Calculated properties

gaseous CF3SH, name: trifluoromethanethiol
functional: G0W0@ωB97X-D3(BJ)//ωB97X-D3(BJ)
binding energy of occupied level 7 (counted from the highest, with levels of like energy grouped): 17.3 eV
binding energy of occupied level 8 (counted from the highest, with levels of like energy grouped): 19.4 eV

hafnium dioxide (space group Pca21), Si(Hf)–Zr(Hf) center, charge -1, spin 1/2, about C1 symmetry, nucleus: O with 3 Hf at 2.08 to 2.14 Å, 2.61 Å from the atom with the most spin
functional: HSE06
remark: the electron may be partly the host's own
principal ¹⁷O hyperfine value (smallest in size): -43.4 MHz
principal ¹⁷O hyperfine value (middle in size): -43.4 MHz
principal ¹⁷O hyperfine value (largest in size): -58.6 MHz
core-polarization part of the isotropic ¹⁷O hyperfine coupling: 3.25 MHz

AlCTa2 (space group P63/mmc), B(i) center, most stable site, B takes a site of C and pushes that atom out, B next to 6 Ta, host C displaced off the lattice sites, B taken from α-rhombohedral B
functional: r2SCAN+rVV10 on rescaled r2SCAN geometries
remark: not checked against measurements; the lowest interstitial has a host atom off its site, which may take a high barrier to reach; in the undisturbed crystal it would dissolve less, bind to vacancies more strongly and perhaps move faster
solution energy (without zero-point energy): 0.96 eV

clean Mo(110) surface, band of the symmetric Mo-Si stretch of SiH bonded to four Mo (one mode per cell) at the reacting site after the step SiH3* → SiH2* + H* (earlier: SiH4 dissociates at its bond to H), 1.1 nm² cell
functional: r2SCAN+rVV10
remark: not checked against measurements; the product may have lower forms
infrared intensity (per cell, field normal to the surface): 1.5 km/mol

reaction Cu(hfac)(vtms)* → Cu(hfac)* + vtms* on Cu(111), hfac: hexafluoroacetylacetonate, vtms: vinyltrimethylsilane, SiC5H12
functional: harmonic transition-state theory on rev-vdW-DF2
remark: this method missed its lab check on barriers; only an estimate, as no saddle converged
log10 of the forward rate constant in s⁻¹ (200 °C): 4.7
log10 of the forward rate constant in s⁻¹ (300 °C): 6.1
log10 of the forward rate constant in s⁻¹ (400 °C): 7.0
log10 of the backward rate constant in s⁻¹ (300 °C, per site at unit coverages): 9.4
log10 of the reaction probability per collision from the gas (300 °C): -1.2

elemental silver (space group Fm-3m), Co diffusion by exchange with a vacancy, on Ag's site, paired with a vacancy of Ag
functional: optB86b-vdW on r2SCAN geometries
remark: the same calculation in r2SCAN missed its lab check on differences between solutes
activation energy of diffusion with equilibrium vacancies: 1.69 eV
activation energy of diffusion at a fixed vacancy concentration: 0.75 eV

near-interface Sb_Si in SiO2/4H-SiC (polar faces), 1.3 Å into the 4H-SiC from interface 2, the C face, (000-1), of 4H-SiC against SiO2, at a site bonded to 4 C
functional: HSE06
remark: one site in one model
net spin moment (charge state -1): 0.00 μB
length of the Sb atom's shortest bond, to C (charge state -1): 2.048 Å
intrinsic atomic orbital (IAO) charge of the Sb atom (charge state -1): 1.49 e

In dangling bond with two As and one O back bonds near the interface between HfO2 and In-terminated InAs(001), 0.3 Å into the InAs from interface 1, the upper cation-terminated (001) face of InAs against HfO2, total charge 0, reaction: among the atoms of In• + HF, a step that breaks As-In and F-H and forms As-H
functional: LC-ωPBE
remark: one path at one site in one model; a more direct path may be much lower; not checked against measurements
energy of the transition state relative to the neutral dangling bond alone and HF in the gas: 0.31 eV

rearranged form of bare C54-TiSi2(001), after adsorbing 23.0 F per nm², removal of one surface atom as TiF4(g), 1.57 nm² cell
functional: RPBE//r2SCAN+rVV10
remark: not checked against measurements; a rebuilt layer, which a real surface needn't reach; an upper bound; r2SCAN+rVV10's magnetism here may be an artefact
removal energy (at the easiest site found, with any ligands taken from the surface): 1.32 eV

cation-codoped polar orthorhombic HfO2 containing Al (6.25% of cation sites) and Mo (3.12% of cation sites), stress-free, one quasi-random Hf29Al2MoO64 cell, single domain, axis 1 the long one and 3 along the polarization as counted from fluorite
functional: LDA
remark: not checked against measurements
piezoelectric constant d33,f of a clamped film (along c): -4.31 pm/V

AlN, layered hexagonal, buckling suppressed by constraint, cation-site dopants Zn (16.7%) and Zr (16.7%), clamped to the wurtzite phase's (0001) plane at -1% biaxial strain, one quasi-random Al32Zn8Zr8N48 cell
functional: HSE06 on r2SCAN+rVV10 geometries
remark: this method missed its lab check
calculated band gap (counting any defect levels): 2.0 eV

silicon, As(Si)–S(Si) center, charge 0, spin 1/2, about Cs symmetry, nucleus: Si with 4 Si at 2.36 to 2.37 Å, 5.87 Å from the atom with the most spin, mean of 2 alike
functional: HSE06
remark: the cell is far too small for this state; the isotropic part lacks core polarization
principal ²⁹Si hyperfine value (smallest in size): -20.8 MHz
principal ²⁹Si hyperfine value (middle in size): -21.2 MHz
principal ²⁹Si hyperfine value (largest in size): -22.7 MHz

Al(CH3)I2 on η2-CuAl(001) with mixed Al/Cu termination (cell axes ordered b < c < a)
functional: rev-vdW-DF2
remark: this method missed its lab check
adsorption energy (negative if bound): -2.28 eV
formation energy (against Al(s), CH4(g), HI(g) and H2(g)): -3.58 eV

interstitial O in amorphous In-Ga-Zn oxide (In:Ga:Zn = 5:1:6), at a site where it rests at charge 0 as a peroxide ion, with O bonded to Zn at 1.97 Å, Zn at 1.99 Å, and O bonded to In at 2.15 Å, In at 2.24 Å
functional: HSE06
remark: a learned potential made the glass; not checked against measurements, and a related check on crystals missed; a single hole may be bound too weakly; one site in one model; includes a lasting rearrangement of the glass; a lower form of another sort isn't counted
transition level below conduction band (-1/-2): 1.32 eV
transition level above valence band (-1/-2): 0.90 eV

O₂Si-back-bonded Si dangling bond near the SiO2/Si(001) interface of model 2, 0.9 Å into the amorphous SiO2 from interface 1, total charge 0, reaction: Si-H + H2S → Si-SH + H2
functional: HSE06
remark: one path at one site in one model; not checked against measurements
forward barrier: 1.74 eV
reverse barrier: 1.35 eV
reaction energy (final less initial state): 0.38 eV

amorphous 4:1:1 indium-gallium-zinc oxide, O atom (bonded to 2 In and 2 Ga; to 1 In and 2 Ga without the defect; 3.52 Å from the defect) at an O vacancy (charge 0; the missing O was bonded to 4 In; nearest metals In at 2.0 Å, In at 2.1 Å, In at 2.5 Å, In at 2.7 Å and Ga at 3.4 Å)
functional: r2SCAN
remark: such values missed their lab check; a learned potential made the glass
quadrupole coupling C_Q of ¹⁷O: 4.46 MHz
field-gradient asymmetry η: 0.48

aqueous [Ge(C6H4NO2)(OH)4]⁻ ion, octahedral, singlet, ligand bound by 1 carboxyl O and 1 ring N; ligand, in any protonation state: picolinate
functional: B3LYP-D4/C-PCM with no outer waters
O-H bond length of the most positive H: 0.968 Å
zero-point energy: 387.2 kJ/mol
coordination number of Ge: 6

aluminum nitride, Au(i) center, charge +1
functional: PBEsol (partly with r2SCAN force constants) + T-matrix
remark: not checked against measurements; the defect's scattering is probably a little low; a charged defect's resonance can depend on the cell's size; rough, as an atom is too loosely held to be harmonic
lowest resonant phonon-scattering frequency (sharp or broad, from the scattering phase shifts): 0.85 THz

cubic BAs (space group F-43m), La migration by the vacancy mechanism, path: the lowest for long-range travel, on B's site, paired with a vacancy of B, charge -3
functional: PBEsol
remark: not checked against measurements
migration barrier: 2.66 eV
migration volume (positive if pressure raises the barrier): -1.7 Å³
slope of the migration barrier with tensile biaxial strain in the (001) plane (minimum over orientations): -14 meV/%
slope of the migration barrier with tensile biaxial strain in the (001) plane (maximum over orientations): 76 meV/%
slope of the migration barrier with tensile strain under uniaxial stress along [110] (minimum over orientations): -32 meV/%
slope of the migration barrier with tensile strain under uniaxial stress along [110] (maximum over orientations): 52 meV/%

ruthenium metal (space group P63/mmc), Si-F pair (Si on Ru's site and F off-centre on a vacant Ru site), 96-site supercell
functional: r2SCAN
Si-F distance (in the most stable configuration found): 2.38 Å

adsorbed SiH4 on Rh(111) with preadsorbed F at 11.9 atoms/nm², 1.01 nm² cell
functional: optB88-vdW//rev-vdW-DF2
remark: the same calculation in rev-vdW-DF2 missed its lab check on clean surfaces; it may split as it lands
adsorption energy (negative if bound): -0.92 eV

α-cristobalite SiO2(101) surface with 4.9 F atoms per nm², surface Si atom (bonded to 3 O and F, and to N of the adsorbate; 1.1 Å below the adsorbate-free surface's top heavy atom) beside intact adsorbed Hf(NEtMe)4, coverage 0.61 per nm²
functional: r2SCAN on r2SCAN+rVV10 geometries
Bader charge of Si (ground state): 3.21 e
Bader charge of Si (with the core hole, counting its charge): 3.29 e

second transition state in the aqueous cleavage of the Si-O bond of SiF-O at a corner of the cube Si8O12, whose other corners bear H (a cluster model of SiO2) by OH⁻, 3 further explicit waters, etchant at 1 mol/L, associative path; at this point: Si-O breaks
functional: B3LYP-D4/C-PCM
Si-O distance (bond to the leaving group): 2.350 Å
magnitude of the imaginary frequency: 179 cm-1

second intermediate in the aqueous cleavage of the Si-H bond of Si(SiH3)F2-H (a cluster model of silicon) by OH⁻ with N(CH3)4⁺, 3 further explicit waters, etchant at 1 mol/L, its parts already together, associative path; at this point: with the bond broken and a new group on the center
functional: B3LYP-D4/C-PCM
Si-H distance (bond to the leaving group): 5.518 Å
Si-O distance (new bond): 1.602 Å
angle between the new bond and the bond to the leaving group: 30 degrees